[PET-MAD] As4 Ge1 Rh10 in R-3m, temperature: 1600: difference between the highest and lowest coefficients of linear thermal expansion along the lattice axes over 300–1600 K, from molecular dynamics with a universal machine-learning interatomic potential = 0.1 ppm/°C
[r2SCAN] Mg5 Pd1 in P-62m: volume = 19.4 Å3/atom
[r2SCAN] chalcopyrite zinc silicon arsenide(102) in I-42d: r2SCAN E_ads(H2, molecular) = -0.05 eV
[r2SCAN] Ba2ZnSb2 in Ibam: total magnetic moment per atom = 0.00 μ_B/atom
[r2SCAN] Zn2Ta2O7 in C2/m, (001) surface: ionisation energy = 6.91 eV
[r2SCAN] As7 Au8 Bi1 O32 in C2: total magnetic moment per atom = 0.00 μ_B/atom
[HSE06] HgZn3O4 in Pmn21: volume = 13.2 Å3/atom
[r2SCAN+rVV10] kesterite silver zinc tin sulfide, elements: Ag and Sn: lowest E_f(Ag_Sn + Sn_Ag) = 2.87 eV
[r2SCAN] B4 Co4 N3 Y3 in I4/mmm, neutral vacancy on the N sublattice: total magnetic moment change ΔM upon vacancy formation = 0.00 μB
[r2SCAN] Ga1 O3 Sc1 in R3c: bulk modulus K = 194 GPa
[HSE06] O56 Ti1 V16 Zr7 in R-3: calculated E_gap with SO coupling = 3.93 eV
[HSE06] Ge1 O6 Te2 in P21/c: E_form = -1.21 eV atom⁻¹
[optB86b-vdW] CdI2-type palladium ditelluride: interlayer slip barrier per unit area = 16.65 meV Å⁻², interlayer sliding barrier (at the harder gap if there are two) = 16.65 meV Å⁻²
[HSE06+D3] Mg1 O40 Pd7 Se16 in P-1: E_form = -0.73 eV atom⁻¹
[r2SCAN+rVV10] LiNbO3-type zinc metastannate: DOS effective mass of electrons mde = 0.23 m_e, hole density-of-states effective mass = 7.21 m_e, smallest splitting between the lowest and next conduction bands near the conduction band minimum = 4.38 eV, effective electron mass mn* in the direction of lowest mass = 0.23 m_e, effective electron mass mn* in the direction of largest mass = 0.23 m_e, energy of the lowest opposite-spin conduction state above the conduction band minimum = 0.00 eV
[r2SCAN] La2 N1 in R-3m, nonmagnetic calculation: volume = 26.7 Å3/atom
[HSE06] Bi3Cu4ScW8O32 in P-1: calculated VBM–CBM gap = 2.46 eV
[HSE06] InSbSe in Pnma: calculated minimum direct band gap = 1.43 eV
[r2SCAN] Pd23 Sb12 Ta1 Te12 in R3: E_form = -0.37 eV atom⁻¹
[a learned potential, on slabs that it relaxed and DFT didn't] O3 Sr2 Zn1 in C2/c: Wulff-averaged surface energy from slabs optimized by a machine learning interatomic potential without DFT relaxation = 1.00 J/m², surface area share of the dominant form in the equilibrium morphology (slabs relaxed by ML potential, not DFT) = 24 %, equilibrium morphology flatness from MLFF-optimised slabs without DFT re-optimisation = 1.222, Wulff shape elongation (MLIP-relaxed slabs, no DFT relaxation) = 1.04, ECS sphericity from MLFF-relaxed slabs without DFT relaxation = 0.92
[r2SCAN] FeNi4 in Cmmm, (151) surface (remark: on (151), next to Fe and Ni): H2O dissociated-state energy with the fragments next to each other (r2SCAN meta-GGA) = -1.24 eV
[RPBE] MnFe8 in I4/mmm, (110) surface: O adsorption energy (RPBE) = -1.051 eV
[r2SCAN] C2 Zr3(100) in Fddd: E_vac − EF = 3.41 eV
[r2SCAN] C1 Si1 V3 in Cmcm, dilute Cu solute: ΔH_sol(Cu) = 0.35 eV, Cu dissolution enthalpy under solute-saturated conditions = 0.35 eV, ΔV_rel(Cu) = 0.5 Å³, excess of the dissolution enthalpy at saturation over its element-referenced value = 0.00 eV
[r2SCAN] Ca3 N3 V1 in Cmcm: mass per unit volume = 3.20 g cm⁻³, signed distance to the hull of all other phases (positive above) = -38 meV atom⁻¹, cohesive energy (E_coh) = 4.88 eV atom⁻¹
[r2SCAN] B8 P8 Pt1 Si15 in C2: mass per unit volume = 3.23 g cm⁻³, signed distance to the hull of all other phases (positive above) = 118 meV atom⁻¹, cohesive energy (E_coh) = 4.92 eV atom⁻¹, density of states at the Fermi level = 0.14 per eV per atom
[r2SCAN] Ba3 Nb4 O12 in Im-3m: shear modulus = 114 GPa, elastic modulus (E) = 286 GPa
[HSE06] F6 K2 Mg1 Zn1 in P4/mmm: calculated minimum direct band gap = 8.21 eV
[r2SCAN] AuCu3-type ScIn3 in Pm-3m, (110) surface: E_vac − EF = 3.99 eV
[r2SCAN] Hg3 Th1(11-20) in P63/mmc: E_vac − EF = 4.03 eV
[r2SCAN+D4] Y3C in C2/m: shear modulus = 24 GPa, elastic modulus (E) = 62 GPa
[DD-r2SCANH with spin-orbit coupling] ZrP2O7 in Pnnm: calculated VBM–CBM gap = 8.50 eV